Formula & Symmetry & System & Functional & E$_{surf}$ [J m-2] \\
\hline
tin oxide (SnO) & P2$_{1}$2$_{1}$2$_{1}$ & (010) slab, 13.6 Å thick layer & r2SCAN+D3(BJ)-ATM & 0.64 \\